DFT results

r²SCAN gives the (010) surface of La3Co2Ge4 (space group C2/m) (8.3 Å film) a density of states N(E) averaged over approximately E_F ± 0.2 eV of 0.807 states/eV per atom. HISS+SOC gives tetragonal Lu2Ni2In (space group P4/mbm) (remark: doubtful) a density of states N(E) averaged over approximately E_F ± 0.2 eV of 0.357 states/eV per atom.